{"formula": "MgGaCl3", "sg": "R3c", "xc": "HSE06", "computed least direct gap [eV]": 4.98}
{"formula": "A15 Nb3Pt", "sg": "Pm-3n", "experimental value": "superconducting temperature = 10.9 K (argon arc-melted)", "xc": "isotropic Eliashberg theory in PBEsol", "superconducting temperature by isotropic Eliashberg theory [K]": 17.4}
{"formula": "sodium tellurate(VI) (Na2TeO4)", "sg": "#74", "xc": "r²SCAN", "electronic permittivity": 2.80, "lowest optical vibration at Γ [cm⁻¹]": 105, "highest vibration at Γ, with the longitudinal shift [cm⁻¹]": 839, "lowest polar vibration [cm⁻¹]": 124, "static birefringence": 1.68}
{"formula": "CsKAu", "sg": "#62", "case": "wavelength: 633, thickness: 10", "xc": "r2SCAN, for the best-conducting or the mean polarisation", "energy of the lowest plasmon for the best-conducting or the mean polarisation [eV]": 2.36}
{"formula": "LuAg4In", "sg": "#216", "xc": "r²SCAN", "formation energy [eV/atom]": -0.20}
{"formula": "Ba3Ir(CN)3", "sg": "#176", "case": "temperature: 300", "xc": "Boltzmann equation in PET-OMat, on a structure that the potential relaxed and DFT didn't", "mean lattice thermal conductivity at 300 K by the Boltzmann equation in a learned potential [W/(m K)]": 1.68, "lattice thermal conductivity in its best direction at 300 K by the Boltzmann equation in a learned potential [W/(m K)]": 2.23, "lattice thermal conductivity in its worst direction at 300 K by the Boltzmann equation in a learned potential [W/(m K)]": 1.40, "ratio of the best direction's lattice thermal conductivity to the worst's at 300 K by the Boltzmann equation in a learned potential": 1.60, "mean lattice thermal conductivity with one isotope of each element at 300 K by the Boltzmann equation in a learned potential [W/(m K)]": 1.68, "mean width of the phonons, as a share of their frequency, at 300 K by the Boltzmann equation in a learned potential [%]": 4.6}
{"formula": "lithium magnesium borate (LiMgBO3)", "sg": "#15", "xc": "r²SCAN", "density [g/cm³]": 2.64, "energy above competing phases [meV/atom]": -8, "cohesive energy [eV/atom]": 5.71}
{"formula": "YBr3", "sg": "P63/m", "xc": "r2SCAN+rVV10", "volume [Å³/atom]": 30.2}
{"formula": "Yb2P", "sg": "R-3m", "xc": "r²SCAN", "computed band gap [eV]": 0.00}
{"formula": "Cs2Sn2BrCl5", "sg": "#14", "xc": "r2SCAN+rVV10", "net magnetic moment [μB/atom]": 0.00}
{"formula": "BaSrNCl", "sg": "#11", "xc": "PBEsol", "net magnetic moment [μB/atom]": 0.00}
{"formula": "Na4SnGe2S6", "sg": "#5", "xc": "r²SCAN", "net magnetic moment [μB/atom]": 0.00}
{"formula": "CsAuS", "sg": "#63", "xc": "G0W0 with the Bethe-Salpeter equation (from r2SCAN)", "energy of the lowest direct exciton by G0W0 and the Bethe-Salpeter equation [eV]": 3.24, "computed binding energy of the exciton that the optical gap counts [eV]": 0.42}
{"formula": "SrMo2O6", "sg": "#225", "xc": "r²SCAN", "volume [Å³/atom]": 12.9}
{"formula": "TlRa2NbO6", "sg": "#225", "xc": "a calculation of effective masses (r2SCAN on HSE06's structure, without spin-orbit coupling)", "hole mass in the lightest direction [mₑ]": 0.83, "hole mass in the heaviest direction [mₑ]": 0.83, "holes' distance to the next band at their edge [eV]": 0.39, "electrons' least distance to the next band, among the states near their edge [eV]": 1.49, "holes' least distance to the next band, among the states near their edge [eV]": 0.00}
{"formula": "LuY2BeB5", "sg": "Amm2", "case": "compare: mixture", "xc": "RPBE against the same mixture", "energy in RPBE above the mixture of its competing phases [meV per atom]": 59}
{"formula": "Cs2PtSe2", "sg": "#71", "xc": "r2SCAN+rVV10", "volume [Å³/atom]": 31.5}
{"formula": "LiPbPO4", "sg": "#9", "xc": "PBEsol", "computed least direct gap [eV]": 4.10}
{"formula": "FeNiPtGe", "sg": "#47", "xc": "r2SCAN, from the Fermi surface", "mean plasma frequency [eV]": 2.17}
{"formula": "Rb2AgCeCl6", "sg": "#225", "xc": "r2SCAN+rVV10", "formation energy [eV/atom]": -2.12}
{"formula": "defect chalcopyrite HgAl2Se4", "xc": "r²SCAN", "static dielectric constant": 11.0}
{"formula": "ThBN", "sg": "#63", "xc": "PBEsol with the coupling to phonons", "Sommerfeld coefficient γ [mJ/(mol K²)]": 2.72}
{"formula": "Pa5Si3", "sg": "#193", "xc": "r²SCAN", "largest atomic moment [μB]": 0.44, "magnetisation [T]": 0.16, "size of the spin polarisation at Fermi level [%]": 13, "lead of parallel spins over the best other order [meV per magnetic atom]": 5}
{"formula": "Ge3TeF6", "sg": "#1", "xc": "HSE06", "computed band gap [eV]": 2.49}